Q: What does optB88-vdW give for SnAgMg6 in P4/mmm, #123?
A: The heat of formation is -0.12 eV/atom.

Q: What does HSE06 give for In3AlSc4O12 in P-1, #2?
A: The heat of formation is -2.75 eV/atom.

Task: estimate the WC result for V2GaAlO8 in C2/m, #12 (remark: doubtful: it includes the strain energy of another functional's geometry).
Answer: heat of formation -2.55 eV/atom

Q: What does PET-MAD-S 1.6 (machine-learned potential) give for Al2In3P4As in R3m, #160?
A: The heat of formation is -0.48 eV/atom.